Simulation summary

r2SCAN+rVV10 gives Ca2In2S5 [P-3m1] a magnetization M of 0.00 μB per atom.
r2SCAN meta-GGA gives LaMn2B6 [Immm] a max. atomic moment of 2.22 μB, a magnetization of 0.00 T, a spin polarization ratio at the Fermi energy (absolute value) of 0.0 % and a ferromagnetic stabilization energy relative to the lowest competing magnetic order of -130 meV per magnetic atom.